First-principles data

| crystal | space group | case | theory | DOS within ~0.2 eV of EF [states/eV per atom] |
|---|---|---|---|---|
| monoclinic BaO4 | P2/m | keeping the CaO4 lattice | r2SCAN+D3(BJ) | 0.845 |